[r2SCAN+rVV10 with HSE06 band edges] R-3m RbSmSe2(10-14)/P4mm BaTiO3(100) heterojunction (remark: 4f levels left out): valence offset (film less substrate) = 2.29 eV, conduction offset (film less substrate) = 1.52 eV
[r2SCAN+rVV10 with HSE06 band edges] R3m GeTe(11-20)/Ia-3 Lu2O3(110) heterojunction: valence offset (film less substrate) = 3.24 eV, conduction offset (film less substrate) = -1.77 eV
[r2SCAN+rVV10 with HSE06 band edges] I41/amd ThCl4(001)/I4/mmm Sr3Ti2O7(001) heterojunction: valence offset (film less substrate) = -1.08 eV, conduction offset (film less substrate) = 0.545 eV
[r2SCAN+rVV10 with HSE06 band edges] P-3m1 Ba5Ta4O15(0001)/P63/mmc WSe2(0001) heterojunction: valence offset (film less substrate) = -1.07 eV, conduction offset (film less substrate) = 1.87 eV